1. CuCd₂InSe₄ (Cm, no. 8): r2SCAN meta-GGA volume per atom 26.7 A^3/atom
2. Ti₂Ni₃Zn (P3̄m1, no. 164): r2SCAN meta-GGA volume per atom 12.7 A^3/atom
3. Fe2GeO5 (P-1): r2SCAN+U volume per atom 11.1 A^3/atom
4. Fe₁₀GaB₃ (Fm3̄m, no. 225): r2SCAN meta-GGA volume per atom 10.8 A^3/atom